Calculated properties

crystal; functional; remark; result
amorphous Ga0.07Ge0.21Te0.295S0.425; a learned potential; -; "mass density (ρ) 3.938 g/cc; total atomic number density 33.206 atoms/nm³; average number of nearest neighbors per atom 2.639"
amorphous Hf0.53Si0.47O2; r²SCAN+rVV10; a learned potential made the glass; mass density (ρ) 5.90 g/cc